Compound & Symmetry & Theory & Result \\
\hline
ZnCl2 & I-42d & r2SCAN and r2SCAN+rVV10 & largest ω$_{LO}$ among the polar modes 327 cm⁻¹ \\
FeRh$_2$Se$_4$ & C2/m & r²SCAN & one-dimensional rms displacement of Fe atoms at 298 K 0.107 angstrom; one-dimensional rms displacement of Rh atoms at 298 K 0.077 angstrom; one-dimensional rms displacement of Se atoms at 298 K 0.084 angstrom \\
ZrNbO$_4$ & C2/m & r²SCAN & formation energy per atom -3.16 eV per atom \\
Hf$_2$TiNi$_4$Sb$_4$ & I$\bar{4}$2m & HSE06 with spin–orbit coupling & intrinsic thermopower at 600 K 25 μV/K; intrinsic thermopower at 900 K -10 μV/K \\